First-principles data

compound & system & functional & remark & result \\
\hline
a 5-atom Ni cluster on a free monolayer of MoS2, with one top S in 16 missing & lowest form found, unreacted with the surface & r2SCAN+rVV10 & this method missed its lab check; rests on an intact structure that is metastable against reacting with the surface & excess energy per atom relative to the bulk metal 1.20 eV; energy released per atom on forming the adsorbed cluster from free gas-phase atoms (positive if exothermic) 3.65 eV \\
Co_3/α-cristobalite SiO2(101), F coverage 4.9 per nm² & lowest-energy geometry found, no chemical reaction with the support & r2SCAN+rVV10 & this method missed its lab check; rests on an intact structure that is metastable against reacting with the surface; the flat form isn't level; the reference is hcp Co, though this method puts fcc lower & excess energy per atom relative to the bulk metal 3.07 eV \\
cobalt cluster containing 6 atoms, supported on rhodium(111) & lowest-energy geometry found, no chemical reaction with the support & r2SCAN+rVV10 & this method missed its lab check; the slab's magnetism may be an artefact; the reference is hcp Co, though this method puts fcc lower & excess energy per atom relative to the bulk metal 0.55 eV \\
Co3 cluster on H-terminated Si(111) (one H per top Si atom) & lowest-energy configuration found, surface reaction allowed & rev-vdW-DF2 & the same calculation in r2SCAN+rVV10 missed its lab check; it reacts with the surface, and a lower structure may well be missing & excess energy per atom relative to the bulk metal 1.09 eV; energy released per atom on forming the adsorbed cluster from free gas-phase atoms (positive if exothermic) 4.08 eV \\
a 2-atom Pd cluster on bare tetragonal W2N(001), of the β-Mo2N type & lowest form found, unreacted with the surface & r2SCAN+rVV10 & this method missed its lab check; rests on an intact structure that is metastable against reacting with the surface; the slab's magnetism may be an artefact; this method wrongly makes the bulk metal magnetic; the flat form may be barely stable, or a saddle; the surface is metastable, as it has a lower form & excess energy per atom relative to the bulk metal 0.22 eV \\
Co_4/h-BN monolayer & lowest-energy geometry found, no chemical reaction with the support & r2SCAN+rVV10 & this method missed its lab check; the reference is hcp Co, though this method puts fcc lower & excess energy per atom relative to the bulk metal 2.77 eV \\
a 6-atom Ta cluster on bare monoclinic HfO2(-111) & lowest form found, unreacted with the surface & DFT (PBEsol) & the same calculation in r2SCAN+rVV10 missed its lab check & excess energy per atom relative to the bulk metal 2.21 eV; energy released per atom on forming the adsorbed cluster from free gas-phase atoms (positive if exothermic) 6.72 eV; ΔE of fission into supported clusters of size 3 and 3 3.13 eV \\
Ru_3 on clean distorted-cubic TaN(100) & lowest-energy geometry found, no chemical reaction with the support & DFT (PBEsol) & the same calculation in r2SCAN+rVV10 missed its lab check; a soft, vacancy-free slab, unlike the real crystal & excess energy per atom relative to the bulk metal 1.83 eV; energy released per atom on forming the adsorbed cluster from free gas-phase atoms (positive if exothermic) 5.94 eV \\
cluster of 2 Au atoms on TiN(111) where the next N layer is replaced in full by O & lowest-energy geometry found, no chemical reaction with the support & DFT (PBEsol) & the same calculation in r2SCAN+rVV10 missed its lab check; an idealized termination & excess energy per atom relative to the bulk metal 2.02 eV; energy released per atom on forming the adsorbed cluster from free gas-phase atoms (positive if exothermic) 1.71 eV \\
2-atom cobalt cluster adsorbed on the hydrogen-passivated 4H-SiC(0001) surface (one H per outermost Si) & lowest-energy configuration found, surface reaction allowed & r2SCAN+rVV10 & this method missed its lab check; it reacts with the surface, and a lower structure may well be missing; the reference is hcp Co, though this method puts fcc lower & excess energy per atom relative to the bulk metal 2.16 eV \\
a 6-atom Co cluster on monolayer 1T-HfS2 & lowest form found, unreacted with the surface & r2SCAN+rVV10 & this method missed its lab check; a larger cell may hold a lower, longer shape; rests on an intact structure that is metastable against reacting with the surface; the reference is hcp Co, though this method puts fcc lower & excess energy per atom relative to the bulk metal 1.54 eV \\
a 5-atom Ru cluster on bare wurtzite ZnO(10-10) & lowest form found, unreacted with the surface & r2SCAN+rVV10 & this method missed its lab check & excess energy per atom relative to the bulk metal 2.51 eV; energy released per atom on forming the adsorbed cluster from free gas-phase atoms (positive if exothermic) 4.16 eV \\
supported W_2 cluster on 1L PtSe2 (1T polytype) & lowest-energy geometry found, no chemical reaction with the support & DFT (PBEsol) & the same calculation in r2SCAN+rVV10 missed its lab check; rests on an intact structure that is metastable against reacting with the surface; the flat form isn't level & excess energy per atom relative to the bulk metal 4.92 eV; energy released per atom on forming the adsorbed cluster from free gas-phase atoms (positive if exothermic) 4.22 eV \\
cluster of 6 Co atoms on the clean β-Mo2N(001) surface & lowest-energy geometry found, no chemical reaction with the support & r2SCAN+rVV10 & this method missed its lab check; the slab's magnetism may be an artefact; a cluster changed between flat and heaped in this method; the flat form isn't level; the reference is hcp Co, though this method puts fcc lower & excess energy per atom relative to the bulk metal 0.84 eV \\
5-atom rhodium cluster on oxygen-covered Ru(0001) (1/4 monolayer, hcp hollows, 2×2) & lowest-energy geometry found, no chemical reaction with the support & r2SCAN+rVV10 & this method missed its lab check; rests on an intact structure that is metastable against reacting with the surface; the slab's magnetism may be an artefact & excess energy per atom relative to the bulk metal 1.09 eV; energy released per atom on forming the adsorbed cluster from free gas-phase atoms (positive if exothermic) 4.70 eV; ΔE of fission into supported clusters of size 3 and 2 0.95 eV \\
4-atom Ru cluster on the bare m-ZrO2(-111) surface & lowest-energy geometry found, no chemical reaction with the support & DFT (PBEsol) & the same calculation in r2SCAN+rVV10 missed its lab check & excess energy per atom relative to the bulk metal 2.86 eV; energy released per atom on forming the adsorbed cluster from free gas-phase atoms (positive if exothermic) 4.90 eV; ΔE of fission into supported clusters of size 2 and 2 2.54 eV \\
cluster of 3 Ru atoms on adsorbate-free Ge(100) in the p(2×2) buckled-dimer reconstruction & lowest-energy configuration found, surface reaction allowed & DFT (PBEsol) & the same calculation in r2SCAN+rVV10 missed its lab check; may include a change of the surface itself; an atom lies within the surface; it reacts with the surface, and a lower structure may well be missing & excess energy per atom relative to the bulk metal 0.48 eV; energy released per atom on forming the adsorbed cluster from free gas-phase atoms (positive if exothermic) 7.29 eV \\
Co4 cluster adsorbed on clean TiC(100) & lowest-energy geometry found, no chemical reaction with the support & r2SCAN+rVV10 & this method missed its lab check; rests on an intact structure that is metastable against reacting with the surface; the reference is hcp Co, though this method puts fcc lower & excess energy per atom relative to the bulk metal 1.05 eV \\
Ir_4 cluster on 1L-MoSe2 & lowest-energy geometry found, no chemical reaction with the support & DFT (PBEsol) & the same calculation in r2SCAN+rVV10 missed its lab check & excess energy per atom relative to the bulk metal 3.26 eV; energy released per atom on forming the adsorbed cluster from free gas-phase atoms (positive if exothermic) 5.12 eV \\
Ir6 cluster adsorbed on clean IrO2(110) & lowest-energy geometry found, no chemical reaction with the support & DFT (PBEsol) & the same calculation in r2SCAN+rVV10 missed its lab check; the thin slab distorts & excess energy per atom relative to the bulk metal 1.68 eV; energy released per atom on forming the adsorbed cluster from free gas-phase atoms (positive if exothermic) 6.69 eV; ΔE of fission into supported clusters of size 4 and 2 2.11 eV; ΔE of fission into supported clusters of size 3 and 3 3.35 eV \\
2-atom Rh cluster on bare Si0.5Ge0.5(100), with buckled dimers (p(2×2)) & lowest-energy configuration found, surface reaction allowed & rev-vdW-DF2 & the same calculation in r2SCAN+rVV10 missed its lab check; an atom lies within the surface; it reacts with the surface, and a lower structure may well be missing & excess energy per atom relative to the bulk metal 0.41 eV; energy released per atom on forming the adsorbed cluster from free gas-phase atoms (positive if exothermic) 5.70 eV \\
Mo_2 cluster on hydroxylated α-Al2O3(0001) with 15.3 bridging OH groups per nm² & lowest-energy geometry found, no chemical reaction with the support & rev-vdW-DF2 & the same calculation in r2SCAN+rVV10 missed its lab check & excess energy per atom relative to the bulk metal 3.91 eV; energy released per atom on forming the adsorbed cluster from free gas-phase atoms (positive if exothermic) 2.85 eV \\